Simulation summary

We ran HSE on interstitial argon (Ar_i) in ordered Hf0.5Zr0.5O2 (space group P-1) (an ordered alloy) (remark: this charge state isn't settled) and found that its distance from the Ar atom to its nearest neighbour, O (charge +2) is 2.48 Å, its distance from the Ar atom to its nearest neighbour, O (charge 0) is 2.35 Å and its distance from the Ar atom to its nearest neighbour, O (charge -1) is 2.39 Å.